Calculated properties

At the LDA on r²SCAN+rVV10 geometries level, a freestanding HfO₂ membrane with (001) faces and 6 cation layers, derived from the monoclinic P21/c polymorph (2×1 cell, bare, doped with 2 Y for Hf and 1 O vacancy per 53 Å² cell, dopants in the middle layers) (remark: not checked against measurements; the doped film is only metastable) shows a solution energy relative to bixbyite Y₂O₃ and monoclinic HfO₂ of 0.768 eV per Y and a magnitude of the doping-induced change in the vacuum-level step of 0.14 eV.
At the PBEsol on r²SCAN+rVV10 geometries level, a freestanding Hf₀.₅Zr₀.₅O₂ membrane with (1̄11) faces and 6 cation layers, derived from the monoclinic P21/c polymorph (Hf and Zr in alternate planes, bare, doped with 2 Y for Hf and 1 O vacancy per 44 Å² cell, dopants in the middle layers) (remark: not checked against measurements) shows a solution energy relative to bixbyite Y₂O₃ and monoclinic HfO₂ of 0.698 eV per Y and a magnitude of the doping-induced change in the vacuum-level step of 0.38 eV.